MgAl2Te4 [I-4] was studied in DFT (r2SCAN), where its magnetic moment equals 0.0 μB per atom.
Within DFT (r2SCAN), Sc16HfGe15O56 [R-3m] is found to have a magnetic moment of 0.0 μB per atom.
RhHf7Ti16O48 [P1] was studied in DFT (r2SCAN) (remark: the magnetic order is undecided), where its magnetic moment equals 0.0 μB per atom.
Within hybrid DFT (HSE06), disilicon dinitride oxide (Si2ON2) [Cmc21] is found to have a magnetic moment of 0.0 μB per atom.
Within r2SCAN+U, MgCo7B16O32 [C2] is found to have a magnetic moment of 0.1 μB per atom.
gadolinite (Y2Be2FeSi2O10) was studied in DFT (r2SCAN) (remark: the magnetic order is undecided), where its magnetic moment equals 0.2 μB per atom.
RbCu2VS4 [Ama2] was studied in r2SCAN+rVV10, where its magnetic moment equals 0.0 μB per atom.
Within DFT (r2SCAN), Zr2SnO5 [Pmmn] is found to have a magnetic moment of 0.0 μB per atom.
CuPtSbS2 [Cmc21] was studied in DFT (r2SCAN), where its magnetic moment equals 0.0 μB per atom.
Within DFT (r2SCAN), aluminum iodate (Al(IO3)3) [P63] is found to have a magnetic moment of 0.0 μB per atom.
Tm5In3 [P63/mcm] was studied in DFT (r2SCAN) (remark: 4f moments left out), where its magnetic moment equals 0.0 μB per atom.
Within r2SCAN+rVV10, α-zirconium monosilicide [Pnma] is found to have a magnetic moment of 0.0 μB per atom.